DFT results

Within SOGGA11, TiAuInGa (space group No. 47) is found to have a cell volume per atom of 18 Å^3/atom.